gas-phase dissociative electron attachment e⁻ + GeH2(OMe)2 → GeH(OMe)2⁻ + H by ωB97M-V//ωB97X-D3(BJ) (remark: not checked against measurements) -> 0 K thermochemical threshold energy 1.32 eV
BiO⁺ + F + 2e⁻ channel in electron ionization of gaseous BiOF by B2GP-PLYP-D3(BJ)//ωB97X-D3(BJ) (remark: not checked against measurements) -> 0 K thermochemical threshold energy 11.90 eV
ZrH<sub>2</sub>F⁺ + F + 2e⁻ channel in electron ionization of gaseous ZrH<sub>2</sub>F<sub>2</sub> by B2GP-PLYP-D3(BJ)//ωB97X-D3(BJ) (remark: not checked against measurements) -> 0 K thermochemical threshold energy 14.46 eV
gas-phase dissociative electron attachment e⁻ + SiHMeCl2 → SiHCl2⁻ + CH3 by PBE0-D3(BJ)//ωB97X-D3(BJ) (remark: not checked against measurements) -> 0 K thermochemical threshold energy 1.59 eV
gas-phase dissociative ionization e⁻ + Ge(CH2Ph)Cl3 → GeCl3 + CH2Ph⁺ + 2 e⁻ by r2SCAN-D4//ωB97X-D3(BJ) (remark: not checked against measurements) -> 0 K thermochemical threshold energy 9.88 eV
appearance of F⁺ from gaseous SiF(OH) under electron impact (co-products: Si(OH) + 2 e⁻) by PBE0-D3(BJ)//ωB97X-D3(BJ) (remark: not checked against measurements) -> 0 K thermochemical threshold energy 23.74 eV
Cl⁻ + SiCl<sub>2</sub>(OH)⁺ ion-pair channel of gas-phase SiCl<sub>3</sub>(OH) under electron impact by PBE0-D3(BJ)//ωB97X-D3(BJ) (remark: not checked against measurements) -> 0 K thermochemical threshold energy 8.76 eV
the gas-phase dissociative ionization e⁻ + TiCl4(OMe2) → TiCl3(OMe2)⁺ + Cl + 2 e⁻ by PBE0-D3(BJ)//ωB97X-D3(BJ) (remark: not checked against measurements) -> 0 K thermochemical threshold energy 10.25 eV
the gas-phase dissociative electron attachment e⁻ + Ge(OH)(dmamp) → Ge(OH) + dmamp⁻, dmamp: 1-dimethylamino-2-methyl-2-propoxo by r2SCAN-D4//ωB97X-D3(BJ) (remark: not checked against measurements) -> 0 K thermochemical threshold energy 2.49 eV
dissociation of an isolated WF<sub>4</sub>(OH) molecule into WF<sub>3</sub>(OH) and F⁻ upon capture of a free electron by PBE0-D3(BJ)//ωB97X-D3(BJ) (remark: not checked against measurements) -> 0 K thermochemical threshold energy 1.65 eV
gas-phase dissociative ionization e⁻ + InMe(dmp) → In(dmp)⁺ + CH3 + 2 e⁻, dmp: 3-dimethylaminopropyl by r2SCAN-D4//ωB97X-D3(BJ) (remark: not checked against measurements) -> 0 K thermochemical threshold energy 7.36 eV
appearance of Br⁺ from gaseous SiHClBrI under electron impact (co-products: SiHClI + 2 e⁻) by CCSD(T)//ωB97X-D3(BJ) (remark: not checked against measurements) -> 0 K thermochemical threshold energy 15.51 eV
gas-phase dissociative ionization e⁻ + Ru(acac)(CO)2 → Ru(CO)2 + acac⁺ (rearranged) + 2 e⁻, acac: acetylacetonato by ωB97M-V//ωB97X-D3(BJ) (remark: not checked against measurements) -> 0 K thermochemical threshold energy 12.68 eV
gas-phase dissociative ionization e⁻ + Te(SiMe3)Cl → Te(SiMe3) + Cl⁺ + 2 e⁻ by PBE0-D3(BJ)//ωB97X-D3(BJ) (remark: not checked against measurements) -> 0 K thermochemical threshold energy 15.61 eV
the gas-phase dissociative electron attachment e⁻ + SiH2FI → SiH2I⁻ + F by CCSD(T)//ωB97X-D3(BJ) (remark: not checked against measurements) -> 0 K thermochemical threshold energy 4.24 eV
the gas-phase dissociative ionization e⁻ + TiHCl2 → TiCl2 + H⁺ + 2 e⁻ by CCSD(T)//ωB97X-D3(BJ) (remark: not checked against measurements) -> 0 K thermochemical threshold energy 16.11 eV